DFT results

| crystal | symmetry | case | lab value | method | remark | result |
|---|---|---|---|---|---|---|
| AsGa₃PSb | Cm | - | - | GGA-PBEsol | - | Debye temperature (elastic) 317.5 K |
| ZrGa2-type Al₂Ti | - | under biaxial strain of -1% in the (100) plane | - | GGA-PBEsol | without LO-TO splitting | maximum zone-center phonon frequency (no LO-TO splitting) 368 cm-1 |
| V₄WZr | F4̄3m | - | - | MACE-MPA-0 (machine-learned potential) | - | average volume per atom 15.3 Å3/atom |
| Pd₂PtTi | P4/mmm | - | - | DFT-LDA | without LO-TO splitting | maximum zone-center phonon frequency (no LO-TO splitting) 221 cm-1 |
| CuInTe2 | Pmn21 | - | CuInTe2 (I-42d): formation enthalpy -107.1 kJ/mol | r²SCAN | - | formation energy from the elements -0.32 eV/atom |
| SeTi₂ | P6₃/mmc | - | - | HSE | without LO-TO splitting | maximum zone-center phonon frequency (no LO-TO splitting) 349 cm-1 |
| CaGa₃LiRu | R3m | under biaxial strain of +0.75% in the (0001) plane | - | r²SCAN | - | lowest ω_opt(Γ) (< 0 if imaginary) 113.9 cm-1 |
| BaPt3 | R-3m | -4.5% uniaxial strain along [11-20], other dimensions held | - | HSE | - | lowest ω_opt(Γ) (< 0 if imaginary) 30.04 cm-1 |
| CsLaSe2 | R-3m | - | - | HSE03 | - | calculated direct gap Eg,dir 3.080 eV |
| Cu2CdGeSe3Te | Cm | +1% uniaxial strain along [010], other dimensions held | - | r²SCAN | - | E_strain 0.747 meV per atom; stress along the uniaxial loading direction (positive for tension) 0.973 GPa |
| AlGa₂Ni₂ | P3̄m1 | - | - | r²SCAN | - | electron-phonon resistivity at 300 K 6.0 uOhm cm |
| Ca₂GaLaN | P4/mmm | - | - | GGA-PBEsol | - | K0 60 GPa |
| C₄GePb₂Si₂Sn | P1 | +0.5% [001] uniaxial strain | - | HSE | - | average volume per atom 16.0 Å3/atom |
| IrPbV | F4̄3m | - | - | GGA-PBEsol | - | K0 165 GPa |
| In₂N₇Sc₃Y₂ | R3m | - | - | GGA-PBEsol | - | average volume per atom 12.4 Å3/atom |
| Rh₂Ru₄TaW | P4/mmm | - | - | HSE | - | mean density of states in a window of roughly ±0.2 eV centred on EF 0.633 states/eV per atom |
| CdNaPS₄ | I4̄ | - | - | mBJ | - | electron effective mass m* 3.17 mₑ |
| I₄KRb₂Tl | P2/m | - | - | DFT-LDA | - | lowest ω_opt(Γ) (< 0 if imaginary) 20.91 cm-1; orientationally averaged electronic relative permittivity εr,∞ 3.692; n∞ (orientational average) 1.921 |
| Ca2SiF8 | C2/m | - | - | HSE | doubtful | harmonic average of the effective mass of holes over crystal directions 3.293 mₑ |
| Al₄Cl₄S₃Se | P3m1 | - | - | DFT-LDA | - | average volume per atom 22.6 Å3/atom |
| AlV₂ | I4/mmm | - | - | DFT-LDA | - | mean density of states in a window of roughly ±0.2 eV centred on EF 0.897 states/eV per atom; average Fermi velocity 2.882 10⁵ m/s |
| C₄GeSi₃ | P4̄m2 | +1.5% [001] uniaxial strain | - | r²SCAN | - | unit-cell parameter a 3.107 Å; lattice parameter c 8.944 Å; crystal density 3.940 g/cm³; mean distance to the closest neighbouring atom 1.904 Å; minimum distance from Ge to its nearest neighbors 1.963 Å; longest Ge–neighbour distance in the first coordination sphere 1.963 Å |
| AlGaSe2 | Cm | - | - | DFT-LDA | without LO-TO splitting | maximum zone-center phonon frequency (no LO-TO splitting) 413 cm-1 |
| In2Ga2PSb3 | Cm | at 6 GPa | - | B1WC | - | calculated bandgap 1.18 eV |